Calculated properties

## Rb2CaSnCl6 (R3)
GGA-PBE results
lattice constant a: 7.780 Å
lattice constant c: 18.81 Å

## WC, (11-20) film, about 9 Å thick
optB88-vdW results
calculated band gap: 0.00 eV

## RuIrSi4(11-20) surface (R-3m), slab thickness = 4.0 Å
DFT-LDA results
work function: 4.87 eV

## NbO (Pm-3m), (110) surface, 13.8 Å film
GGA-PBEsol results
work function: 3.39 eV

## Ag3Br2I (I4/mmm)
PBE+D3 results
calculated smallest direct gap: 2.631 eV

## EuAg3Au2 (Cmmm)
MACE-MPA-0 (machine-learned potential) results
formation energy: -0.30 eV per atom

## Zr3Ge3N8 (R3), scandium atom occupying a zirconium lattice site (ScZr), on 1 of 6 sublattice sites
GGA-PBEsol results
lattice constant a: 9.393 Å
lattice constant c: 6.834 Å
mean distance from the doped site to its 4 nearest neighbours: 2.096 Å
change in volume per atom: 1.332 %

## RuCo2, (100) surface slab, approximately 9 Å in thickness, {10-12}-oriented in the parent hexagonal frame, iridium in place of the outermost cobalt
r2SCAN meta-GGA results
net magnetic moment: 1.10 μB per atom

## W3MoTe8 (Pm)
GGA-PBEsol results
calculated band gap: 0.00 eV

## Mn2Fe3 (Fmmm), (010) surface, 7.8 Å film
GGA-PBEsol results
density of states within about 0.2 eV of the Fermi level: 1.390 states/eV per atom
spin polarisation near the Fermi level: 27.06 %
largest spin moment on one atom: 2.431 μB

## rhombohedral CrBr3, 2D form, number of layers: 1
TPSS results
ionization potential: 6.49 eV

## Pb2STe (R-3m), Bi substituting for Te, 1 in 7
HSE06 hybrid DFT results
calculated widest gap near the Fermi level: 0.433 eV
calculated gap between filled and empty levels: 0.128 eV

## Nb4AlC3 (P63/mmc), Si substituting for Al, 25% Si
GGA-PBE results
density of states within about 0.4 eV of the Fermi level: 0.344 states/eV per atom

## Re2Al (I4/mmm)
GGA-PBEsol results
density of states within about 0.4 eV of the Fermi level: 0.429 states/eV per atom

## PbSbAsO6 (P312)
HSE06@PBE results
calculated band gap: 3.22 eV

## ordered SrSe0.5S0.5 (P4/mmm)
SevenNet-l3i5+D3(BJ) (machine-learned potential) results
energy of mixing from SrS and SrSe in the Fm-3m structure: 13.14 meV/atom

## WMo2Si6(001) surface (C222), slab thickness = 19.7 Å
GGA-PBE results
work function: 4.19 eV

## HfTaSn2S8 (P2/m)
PBE+D3(BJ) results
mean spacing of the layers: 5.731 Å

## KSnAs(10-10) surface (P63mc), slab thickness = 3.6 Å
r2SCAN meta-GGA results
mean distance to the nearest neighbour: 2.796 Å
distance between the film's outermost nuclei: 4.091 Å
shortest distance between two atoms: 2.605 Å

## FeSbO4 (Cmmm), neutral iron vacancy (VFe), supercell of 24 atoms
r²SCAN0 results
remark: doubtful: the moment doesn't fit the electron count, so bands are partly filled on this k-mesh
calculated widest gap near the Fermi level: 0.431 eV
calculated gap between filled and empty levels: 0.000 eV
net spin moment of the cell: 3.75 μB
largest spin moment on one atom: 3.519 μB

## Nb, (110) film, about 12 Å thick, with Fe for the outermost Nb
GGA-PBE results
density of states within about 0.2 eV of the Fermi level: 1.435 states/eV per atom
spin polarisation near the Fermi level: -30.15 %
largest spin moment on one atom: 2.455 μB

## ordered GaTe0.5Se0.5, 2D form
r2SCAN meta-GGA results
mean in-plane Young's modulus of the sheet: 68.51 N/m

## PbSi2C3 (P63mc), neutral C vacancy (next to 4 Si), 36-atom cell, from the pure elements
TPSS results
remark: doubtful: it includes the strain energy of another functional's geometry
formation energy: 3.53 eV

## cubic Laves phase TiCo2, neutral titanium vacancy (VTi), 24-site supercell, μ_Co at the Co-rich limit
r2SCAN meta-GGA results
remark: doubtful: it includes the strain energy of another functional's geometry
formation energy: 2.41 eV

## Si3H, 2D form, F substituted for the outermost H atoms
GGA-PBEsol results
mean distance to the nearest neighbour: 1.984 Å
height between the outermost atoms: 10.23 Å
distance from a replaced site to the nearest atom of the rest of the film: 1.620 Å

## ZrN (P63/mmc), P substituting for N, 12.5% P
GGA-PBE results
density of states within about 0.4 eV of the Fermi level: 0.288 states/eV per atom

## InGa5Al2N8 (I-4m2), neutral gallium vacancy (VGa) (site 1 of 2), supercell of 32 atoms
GGA-PBEsol results
remark: doubtful: the moment doesn't fit the electron count, so bands are partly filled on this k-mesh
calculated widest gap near the Fermi level: 1.014 eV
calculated gap between filled and empty levels: 0.000 eV

## ZrSe2 (Pca21)
HSE06@PBE results
calculated band gap: 1.36 eV
observed: ZrSe2 (1T, P-3m1): band gap = 1.1 eV

## α-quartz SiO2(0001) surface (P3121), slab thickness = 9.1 Å
r2SCAN meta-GGA results
remark: doubtful: it includes the strain energy of another functional's geometry
surface energy: 2.57 J/m²
observed: SiO2 (quartz, P3121): mean surface energy = 0.78 J/m² (powder)

## TiPt8 (I4/mmm), nickel atom occupying a platinum lattice site (NiPt) (next to 11 Pt and 1 Ti), 12.5% Ni substitution
r2SCAN meta-GGA results
density of states within about 0.4 eV of the Fermi level: 0.853 states/eV per atom

## Ir2NiSi6(100) surface (I4/mmm), slab thickness = 5.9 Å
GGA-PBEsol results
work function: 4.89 eV

## ordered InSe0.5S0.5 (R3m)
PET-OMat-S (machine-learned potential) results
remark: doubtful: it includes the strain energy of another functional's geometry
formation energy: -0.51 eV per atom